With DD-PBE0, we obtain for interstitial O2 in amorphous In-Zn-O (In:Zn = 2:1) (void-adjacent site where it sits as triplet O2 in charge state 0, neither O bonded to a metal, EF at the CBM, relative to O2 gas) (remark: a learned potential made the glass; not checked against measurements, and a related check on crystals missed; without dispersion; one site in one model) a formation energy (charge 0) of 0.58 eV, a formation energy (charge -1) of -0.31 eV and a formation energy (charge -2) of -0.26 eV.
With r2SCAN, we obtain for the O-site Cl dopant in a-InGaZnO4 (270 K/ps quench) (on O site, pre-defect bond distances to Ga/In/In = 1.82/2.14/2.32 Å, EC − EF = 0, w.r.t. ½Cl2 and ½O2) (remark: a learned potential made the glass; not checked against measurements; one site in one model; includes a lasting rearrangement of the glass) a formation energy (charge +1) of 1.36 eV.